Calculated properties

| compound | space group | system | method | average transverse strain [%] |
|---|---|---|---|---|
| trigonal Pd$_{3}$Co$_{7}$ | No. 156 | -1% uniaxial strain parallel to [1$\bar{1}$00] | GGA-PBE | 0.317 |